Cs2PbSe2O8 (R-3m, no. 166) | DFT (PBEsol) | Debye temperature (elastic) 202.9 K
CsScTe2 (P63/mmc, no. 194) | BEEF-vdW | Debye temperature (elastic) 180.7 K
YIn2ScO6 (P1, no. 1) | DFT (PBEsol) | Debye temperature (elastic) 449.1 K
VRuCo2 (P4/mmm, no. 123) | DFT (PBEsol) | Debye temperature (elastic) 580.8 K
HfTiMnRh (P4mm) | hybrid DFT (HSE06) | Debye temperature (elastic) 419.4 K
ZnSiO3 (P-1, no. 2) | BEEF-vdW | Debye temperature (elastic) 406.2 K
RbNaMg2As2 (P4mm, no. 99) | DFT (PBEsol) | Debye temperature (elastic) 234.4 K
BaSrZr2O6 (I-42m, no. 121) | rigid-ion Morse (force field) | Debye temperature (elastic) 558.0 K
La3As2Se (Immm) | DFT (PBEsol) | Debye temperature (elastic) 279.9 K
Zr2TiAu (P4/mmm) | DFT (r2SCAN) | Debye temperature (elastic) 277.9 K
K2PtS2 (Cmc21) | DFT (PBEsol) | Debye temperature (elastic) 213.5 K
La2ZrTaGe2 (Immm, no. 71) | DFT (PBEsol) | Debye temperature (elastic) 220.4 K